{"compound": "GaN", "system": "missing gallium atom adjacent to a substitutional manganese impurity at the gallium site, charge 0, spin 5/2, about Cs symmetry, nucleus: Ga with 4 N at 1.93 to 1.95 Å, 4.51 Å from the atom with the most spin, mean of 2 alike", "method": "HSE06", "remark": "may be spin-contaminated", "CQ(⁶⁹Ga) [MHz]": 11.1, "η": 0.24, "∫(ρ↑ − ρ↓) dV over the atom's Voronoi cell [electrons]": -0.005, "local s-channel spin population (PAW-sphere projection) [electrons]": -0.006, "PAW-sphere p spin population of the atom [electrons]": -0.011, "d-projected spin magnetization within the atom's PAW sphere [electrons]": 0.009}
{"compound": "wurtzite ZnO", "space_group": "P63mc", "system": "Ag on Zn's site next to Na on Zn's site, charge -1, spin 1/2, about Cs symmetry, nucleus: Ag with 4 O at 2.02 to 2.26 Å, part of the defect and with the most spin", "method": "PBEsol on HSE06 geometries", "remark": "transition-metal guests' couplings missed their lab check; sensitive to the k-mesh; rough, as it's sensitive to the k-mesh; the orbital term is left out, and may be large", "¹⁰⁷Ag isotropic hyperfine parameter A_iso [MHz]": -19.2, "axial component b of the ¹⁰⁷Ag hyperfine tensor (A∥ = A_iso + 2b) [MHz]": -19.8}
{"compound": "gas-phase protolysis Ti(N(CH3)2)4 + (CH3)2NNH2 → Ti(CH3N(CH3)NH)(N(CH3)2)3 + HN(CH3)2", "method": "r²SCAN-D4//ωB97X-D3(BJ)", "remark": "the same calculation in ωB97M-V missed its lab check on activation energies", "enthalpy barrier at 298 K with respect to the free reactants on the singlet potential energy surface [kJ/mol]": 21.6}
{"compound": "ZrO2(-111) (monoclinic, fluorinated surface, 18.0 F/nm²)", "system": "reaction Zr(CF3COO)2* + F* + CF3COOH(g) → Zr(CF3COO)3* + HF(g) at a top Zr atom (originally bonded to 6 F; already out on the surface, 6.4 Å from its lattice site), 1.33 nm² cell of a rebuilt version of the surface", "method": "r²SCAN+rVV10", "remark": "not checked against measurements; includes a rearrangement of the surface; the surface has many rebuilt forms, and lower ones may exist; the surface is metastable, as it has a lower form", "energy of reaction for ligand uptake [eV]": -0.23}
{"compound": "aqueous cleavage of the Si-Si bond of Si(OH)-Si at a corner of a ten-atom cage cut from silicon and capped with H, as on a (111) face (a cluster model of silicon) by water (helped by H3PO4)", "system": "3 added explicit waters, c(etchant) = 1 mol/L, along the associative path", "method": "LC-ωPBE-D3(BJ)/SMD//B3LYP-D4", "remark": "this method missed its lab check; the change with temperature is unreliable", "log10 of the pseudo-first-order Eyring rate constant per bond in s⁻¹ at 80 °C and 1 mol/L etchant": -6.4, "log10 of the pseudo-first-order Eyring rate constant per bond in s⁻¹ at 160 °C and 1 mol/L etchant": -4.7}
{"compound": "surface reaction CHNH_ads → CH_ads + NH_ads on Ni2Al3(10-11), Al termination", "method": "RPBE//rev-vdW-DF2", "remark": "not checked against measurements", "energy change of the surface reaction, each species adsorbed on its own [eV]": -1.32}
{"compound": "wurtzite AlN", "space_group": "P63mc", "system": "Ca on Al's site next to Zn on Al's site, in its lowest form at each charge", "method": "HSE06", "remark": "not checked against measurements", "relaxation volume ΔV_rel of the -1 charge state, Fermi energy at the valence band edge [Å3]": 15.9, "relaxation volume in charge state -1 with the Fermi level at the conduction band minimum [Å3]": 8.9, "gradient of formation energy against tensile biaxial strain, (001) plane, charge -1, p-type limit (EF at VBM) [meV/%]": -477, "strain derivative of the defect formation energy under uniaxial tension along [100], charge state -1, Fermi level at the VBM [meV/%]": -169}
{"compound": "gas-phase ion-pair formation e⁻ + RhCp(OH2) → Rh(OH2)⁺ + Cp⁻ + e⁻", "method": "CCSD(T)//ωB97X-D3(BJ)", "remark": "not checked against measurements; a structure keeps a stray imaginary mode", "Eth (thermochemical, 0 K) [eV]": 8.08}
{"compound": "Al(CH3)3 adsorbed on Al-terminated γ-TiAl(110) precovered with 3.7 CH3CH(CH3)O per nm²", "system": "slab cell with a surface area of 1.37 nm²", "method": "rev-vdW-DF2", "remark": "an adsorbed state may be short-lived; it may split as it lands; the search may have missed a lower arrangement of the layer", "Bader charge on the adsorbate (net) [e]": 0.00, "adsorption-induced work function shift Δφ [eV]": 0.11, "highest harmonic vibrational frequency of the adsorbate [cm⁻¹]": 3008}
{"compound": "amorphous In2O3", "system": "In atom (bonded to 5 O; 3.35 Å from the defect) at interstitial H (charge -1; as H on metal; nearest metals In at 1.9 Å, In at 2.1 Å, In at 2.9 Å, In at 3.3 Å and In at 3.4 Å)", "method": "LAK on r²SCAN geometries", "remark": "such values missed their lab check, which had only other elements; a learned potential made the glass; usually not the lowest form at this charge", "¹¹⁵In quadrupolar coupling constant C_Q [MHz]": 183}
{"compound": "In-Ga-Zn oxide (amorphous, 1:4:1 metal atomic ratio)", "system": "Zn atom (bonded to 4 O; 2.70 Å from the defect) at interstitial H (charge -1; as a hydroxyl; nearest metals Ga at 2.5 Å, Zn at 2.7 Å, In at 2.7 Å, Ga at 3.0 Å and In at 3.0 Å)", "method": "HSE06 on r²SCAN geometries", "remark": "such values missed their lab check; a learned potential made the glass; it may ionize in a larger cell; metals trap two of the electrons, and in HSE06 such forms are almost never as stable as charge +1; includes a lasting rearrangement of the glass", "electric quadrupole interaction constant C_Q(⁶⁷Zn) [MHz]": 34.9}
{"compound": "Al on Si's site near the interface of SiO2 on the polar faces of Al0.25Ga0.75N", "system": "5.7 Å into the amorphous SiO2 from interface 2, the N face, (000-1), of Al0.25Ga0.75N against SiO2, at a site bonded to 4 O", "method": "HSE06", "remark": "one site in one model", "total spin magnetization in charge state +2 [μ_B]": 1, "distance from the Al atom to its nearest bonded neighbor, O, in the +2 charge state [Å]": 1.689, "intrinsic atomic orbital charge, Al atom, q = +2 [e]": 1.44, "Hirshfeld spin moment of the O atom carrying the most spin, charge state +2 [μ_B]": 0.50}
{"compound": "amorphous Ta2O5 with 4.7 OH per nm²", "system": "reaction O-Ti(NMe2)3* + H2O → O-Ti(NMe2)2(OH)* + HNMe2 (co-reactant's ligand exchange; following O-H* + Ti(NMe2)4 → O-Ti(NMe2)3* + HNMe2; the grafted Ti is bonded to two O and one OH of the surface), 1.27 nm² cell", "method": "HSE06-D3(BJ)//r²SCAN+rVV10", "remark": "not checked against measurements; one patch of a glass that a learned potential made; other bonds change too", "ΔE_rxn from the separated reactants to the separated products [eV]": -0.42, "reaction energy from separated reactants to adsorbed products, before desorption [eV]": -1.05, "product desorption energy [eV]": 0.63}
{"compound": "reaction Cu(hfac)(vtms)* → Cu(hfac)* + vtms* on Al-terminated θ-CuAl2(001) precovered with 1.6 hfac per nm²", "system": "1.83 nm² cell, hfac: hexafluoroacetylacetonate, vtms: vinyltrimethylsilane, SiC5H12", "method": "rev-vdW-DF2", "remark": "this method missed its lab check on clean surfaces' barriers; the surface itself rearranges; the layer rearranges into a higher form than its reference, and a lower one may exist; further bonds break past the saddle", "activation barrier relative to the adsorbed reactant [eV]": 1.01, "transition-state energy relative to the gas-phase reactant [eV]": -1.50}
{"compound": "4H-SiC", "system": "substitutional gallium impurity at the silicon site adjacent to a substitutional fluorine impurity at the carbon site, lowest formation energy configuration for each q", "method": "r²SCAN", "remark": "not checked against measurements", "ε(2+/0) − Ev [eV]": 1.17, "pressure coefficient of the (+2/0) transition level relative to the valence band maximum [meV/GPa]": 3, "pressure coefficient of the (+2/0) transition level relative to the conduction band, as depth below the CBM [meV/GPa]": -1}
{"compound": "Sn substituting for Si at the (112)[1-10] symmetric tilt grain boundary in C11b WSi2", "system": "one solute atom per 0.82 nm²", "method": "RPBE", "remark": "not checked against measurements; the solute relaxes over 1 Å off that site", "lowest segregation energy, referenced to a substitutional site in bulk WSi2 (negative values favour segregation) [eV]": -1.00}
{"compound": "the gas-phase ligand exchange WO(C2H5)F3 + Zn(C2H5)2 → WO(C2H5)2F2 + Zn(C2H5)F", "method": "PW6B95-D3(BJ)//ωB97X-D3(BJ)", "remark": "not checked against measurements", "298 K reaction enthalpy [kJ/mol]": 18.2}
{"compound": "clean C54-TiSi2(001) slab", "system": "N atom (bonded to 2 C and W) of intact adsorbed W(NtBu)2(NMe2)2, θ = 0.64 nm⁻²", "method": "r²SCAN+rVV10", "remark": "the thin slab distorts; the surface is metastable, as it has a lower form; partly dissociated, with a bond stretched by over 18%; a bond of the surface opens", "shortest N-C bond distance [Å]": 1.43, "distance from N to its farthest bonded C neighbor [Å]": 1.45, "nitrogen–tungsten bond length [Å]": 2.07, "z − z(top heavy atom of the adsorbate-free surface) [Å]": 3.1}
{"compound": "2×1-reconstructed (100) face of silicon with one hydrogen atom chemisorbed on every dimer atom", "system": "band of the Ru-C stretch of CH bonded to two C and Ru (the higher in wavenumber of 2 such; one mode per cell) at the reacting site after the step Si-H* + RuCp2 → Si-Ru(C5H5)* + CpH, 1.2 nm² per periodic cell", "method": "rev-vdW-DF2", "remark": "not checked against measurements; the product may have lower forms", "IIR per cell (E ⊥ surface) [km/mol]": 0.1}
{"compound": "activated complex in the gas-phase protolytic reaction between PtF6 and CH3CH2OH that yields Pt(CH3CH2O)F5 and HF", "system": "step 1 of the 2-step triplet mechanism", "method": "ωB97X-D3(BJ)", "Pt-F internuclear distance for the bond broken in going from reactants to products [Å]": 2.13, "Mayer bond index of the Pt-F bond that the reaction cleaves": 0.31, "H-O internuclear distance for the bond broken in going from reactants to products [Å]": 3.34, "Mayer bond index of the H-O bond that the reaction cleaves": 0.00, "d(Pt–O) for the bond formed by the reaction [Å]": 3.65, "Mayer bond order (MBO) of the Pt–O bond created during the reaction": 0.03}
{"compound": "orthorhombic Pmc2₁ MgZnO2 with Ce at 2.6×10²¹ cm⁻³ on 12.5% of Mg sites", "system": "ordered alloy, periodically repeated neutral dopants, lattice constants fixed at the undoped r2SCAN values, no SOC", "method": "r²SCAN", "remark": "the same calculation in HSE06 missed its lab check", "computed doping-induced band gap change between the host-like band edges [eV]": 0.090}
{"compound": "Al2O3 on (0001)-oriented GaN", "system": "N vacancy (charge +3; 1.5 Å into the GaN from the interface at the Ga face (0001) of GaN; nearest its centre are O at 0.2 Å, Ga at 1.8 Å and Ga at 2.0 Å) in a stack", "method": "PBEsol on HSE06 geometries", "remark": "atoms' shifts narrowly missed their lab check; one small model of the interface; the glass has partly ordered; includes a wider rearrangement of the stack; atoms move off their sites", "initial-state N 1s BE shift due to the defect for the atom with the highest of 4 distinct values 3.2 Å from its center [eV]": 1.04, "defect-induced initial-state N 1s core-level shift for one atom 3.3 Å from the defect center [eV]": 0.76, "defect-induced initial-state Ga 2p core-level shift for one atom 3.6 Å from the defect center [eV]": 0.72}
{"compound": "MgCl2(10-14) facet", "system": "ligand transfer Cl* + Sn(acac)2 → acac* + SnCl(acac), which hands acac to a top Mg atom (originally bonded to 5 Cl), 1.56 nm² slab cell", "method": "r²SCAN+rVV10", "remark": "this method missed its lab check on barriers; a lower path may exist; a more strongly bound state lies off this path", "effective barrier including desorption, defined as the largest rise from any state to a later state [eV]": 1.09}
{"compound": "hydrogen transfer from adsorbed Si3H8 to the Si-terminated HfSi(210) surface (b < c < a setting) to form adsorbed SiH3SiHSiH3", "method": "harmonic transition-state theory on r²SCAN+rVV10//rev-vdW-DF2", "remark": "the same calculation in rev-vdW-DF2 missed its lab check on barriers; an adsorbate has partly split; the barrier may be too low, as DFT didn't follow the whole path", "base-10 logarithm of the forward reaction rate constant in s⁻¹ at 200 °C": 6.1, "base-10 logarithm of the forward reaction rate constant in s⁻¹ at 300 °C": 7.5, "base-10 logarithm of the forward reaction rate constant in s⁻¹ at 400 °C": 8.4}
{"compound": "a-In-Zn-O (cation ratio In:Zn = 5:1)", "system": "In atom (neighbours O at 2.10, 2.11, 2.16, 2.25 and 2.31 Å; H at 2.02 Å; nearest metal In at 3.23 Å; 2.02 Å from the defect) at an O vacancy holding one H (charge +1; as H on metal; the missing O was bonded to 4 In; nearest metals In at 2.1 Å, In at 2.2 Å, In at 2.2 Å, In at 2.4 Å and In at 3.8 Å)", "method": "r²SCAN ΔSCF", "remark": "not checked against measurements; a learned potential made the glass; includes a lasting rearrangement of the glass; without the cell's charged background, about 0.2 eV higher per unit of positive charge", "In 3d core-level shift (CLS) from the mean In binding energy in the pristine film [eV]": -0.01}
{"compound": "CHOH adsorbed on Mo(321) precovered with 2.7 CH2CHCH2 per nm²", "system": "1.11 nm² cell", "method": "r²SCAN+rVV10//rev-vdW-DF2", "remark": "the same calculation in rev-vdW-DF2 missed its lab check on clean surfaces", "E_form (ref. CH4(g), H2O(g), H2(g)) [eV]": 1.22, "ΔE_ads relative to the clean surface (positive = weaker adsorption) [eV]": 0.19}
{"compound": "gaseous SiCl3(NCO)", "system": "name: trichloro(isocyanato)silane", "method": "binary-encounter-Bethe (BEB) theory on G0W0 levels//ωB97X-D3(BJ)", "remark": "not checked against measurements", "electron ionization (EI) cross-section peak energy [eV]": 76}
{"compound": "TiN(111), with a full layer of NH in the places of the next N", "system": "N atom (in C4H13N2Si; bonded to 2 C and Si; accepting an H bond from N; one of 2 alike) of the adsorbed product of the step N-H* + SiH(NMe2)3 → N-SiH(NMe2)2* + HNMe2, coverage 1.08 per nm²", "method": "r²SCAN ΔSCF on r²SCAN+rVV10 geometries", "remark": "not checked against measurements; an idealized termination; the product may have lower forms", "initial-state part of the N 1s shift (relative to N bonded to 2 C and Si in gaseous SiH(NMe2)3, after adding the adsorbate-free surface's work function) [eV]": -0.38}
{"compound": "gaseous AlMe2(AsH3)", "system": "name: (arsine)dimethylaluminium", "method": "ωB97M-V//ωB97X-D3(BJ)", "negative of the anion's reorganization energy from the neutral geometry (anion fragments into a loose complex) [eV]": -0.35}
{"compound": "elementary step Zr(CH3)F3* → ZrF3* + CH3* on the Al-terminated D0₂₃-ZrAl3(110) slab", "method": "r²SCAN+rVV10//rev-vdW-DF2", "remark": "the same calculation in rev-vdW-DF2 missed its lab check", "activation barrier relative to the adsorbed reactant [eV]": 1.15}
{"compound": "one Nb atom on free-standing monolayer GaSe with one Se vacancy in the upper face", "system": "where it lands from below", "method": "r²SCAN+rVV10", "remark": "this method missed its lab check", "z coordinate relative to the sheet's mid-plane [Å]": -3.97}
{"compound": "cleavage of SiH3N(CH3)2* into SiH2N(CH3)2* + H* on a NiSi2(111) slab terminated by Si and pre-covered by 7.8 CO per nm²", "system": "slab cell with a surface area of 1.15 nm²", "method": "rev-vdW-DF2", "remark": "this method missed its lab check on clean surfaces' barriers; the layer has a lower arrangement that the search missed; the layer is metastable; any barrier to entering the layer is left out", "transition-state energy relative to the gas-phase reactant [eV]": 0.15}